Simulation summary

| formula | symmetry | theory | calculated electronic band gap [eV] |
|---|---|---|---|
| ordered In₀.₅Ga₀.₂₅Al₀.₂₅Sb₀.₂₅As₀.₇₅ | No. 25 | HSE | 1.0 |